First-principles data

When Hf3Zr3CrBi2 (P-62m) is calculated with r2SCAN + SOC, the magnetocrystalline anisotropy coefficient is 0.16 MJ/m³, the magnetocrystalline anisotropy energy is 0.20 meV per magnetic atom and the total spin magnetisation (μ₀M_spin) is 0.15 T.
We ran HSE on K4Mn3Cl10 (I4/mmm) and found that its magnitude of the largest Mn magnetic moment within atomic spheres is 4.44 μ_B.